{"formula": "CaZnP", "sg": "C2/m", "case": "+3% uniaxial strain along [010], other dimensions held", "xc": "HSE12s", "remark": "without LO-TO splitting", "highest Γ-point phonon frequency [cm⁻¹]": 282}
{"formula": "ordered Zn₀.₂Cd₀.₈S₀.₂Se₀.₈", "sg": "Imm2", "xc": "DFT-PBEsol", "remark": "doubtful", "orientationally averaged electronic relative permittivity εr,∞": 7.714, "zero-frequency electronic refractive index (directional average)": 2.777}
{"formula": "HfSn2GeO8", "sg": "Cmm2", "xc": "MACE-MPA-0 (machine-learned potential)", "formation energy per atom [eV per atom]": -2.24}
{"formula": "ordered AlSb₀.₇₅As₀.₂₅", "sg": "R3̄m", "case": "P = 3 GPa", "xc": "DFT (r2SCAN)", "mean atomic volume [A^3/atom]": 21.3}